crystal, symmetry, theory, plasma energy [eV], RMS Fermi velocity [×10⁵ m/s], figure of merit ρ0λ [×10⁻¹⁶ Ω m²], "ωp,min [eV]", highest plasma frequency ωp in any direction [eV], resistivity × MFP along the best axis [×10⁻¹⁶ Ω m²]
Ba2Sb, "Cmcm, no. 63", r²SCAN+rVV10, 1.26, 3.15, 102, 1.16, 1.31, 89.5
NiVZn2, "P4mm, no. 99", r2SCAN, 3.61, 4.17, 18.2, 3.41, 3.70, 16.0
Au2V, "Immm, no. 71", r2SCAN, 2.41, 2.73, 28.8, 2.08, 2.60, 23.2
Ca2Co3Ga9, C2/c, r2SCAN, 2.86, 3.53, 23.5, 1.59, 3.47, 17.2
Mn3Pd2Pt3, "Cmmm, no. 65", r2SCAN, 4.29, 4.68, 14.6, 3.99, 4.70, 12.4
BaNi2Ge, R-3m, r2SCAN, 4.98, 5.38, 11.5, 1.69, 5.98, 8.10
NiAs-type SeTi, "P63/mmc, no. 194", r2SCAN, 2.05, 2.36, 30.9, 2.04, 2.08, 29.8
NiScY2, "Pnma, no. 62", r2SCAN, 1.73, 1.56, 27.9, 1.47, 1.93, 22.8
CLa2PdRu, "P4/mmm, no. 123", r2SCAN, 4.53, 5.88, 14.6, 3.43, 6.17, 8.45
Mg3Pd5, "Cmmm, no. 65", r2SCAN, 5.55, 8.05, 13.4, 5.06, 5.98, 11.4
AlAuNb4, "Cmmm, no. 65", r2SCAN, 5.13, 4.81, 10.4, 3.65, 5.93, 7.78
Fe2La2NSi2, "C2/m, no. 12", r2SCAN, 1.70, 2.30, 42.2, 1.44, 1.95, 34.4
ordered ZnGa1.5Al0.5, "P21/m, no. 11", r2SCAN, 5.24, 9.16, 17.7, 3.53, 6.02, 13.3
BiNb2O6, "C2/m, no. 12", r2SCAN, 1.72, 3.54, 60.0, 0.18, 2.82, 22.4
As4Ni6Sc, "P-6m2, no. 187", r2SCAN, 3.26, 3.48, 17.4, 2.90, 3.88, 12.7
Ba2PdZn2, "C2/m, no. 12", r2SCAN, 2.84, 3.94, 25.5, 2.53, 3.16, 21.1
Zr2Pd3, Cmcm, r2SCAN, 3.18, 3.49, 18.9, 2.96, 3.38, 16.8
AuCaSi2Zn, "I-4m2, no. 119", r2SCAN, 5.07, 9.28, 18.6, 4.52, 5.33, 17.6
Mg3Rh4Th, "R-3m, no. 166", r2SCAN, 3.38, 4.93, 22.3, 2.35, 3.79, 18.1
Sc3PdPt2, P-3m1, r2SCAN, 5.86, 6.55, 9.59, 5.82, 5.94, 9.39
Ge2Pt7Zr, "I4/mmm, no. 139", r2SCAN, 4.20, 6.64, 19.9, 3.80, 4.39, 18.9
BiCa2Pd2, "Immm, no. 71", r2SCAN, 3.76, 5.61, 24.0, 0.63, 5.69, 12.3
La3Ag4In4, Immm, r2SCAN, 2.66, 3.21, 24.3, 2.17, 3.17, 18.0
Ni3RhSn4Sr2, "P-4m2, no. 115", r2SCAN, 4.10, 4.66, 14.3, 2.93, 4.58, 11.1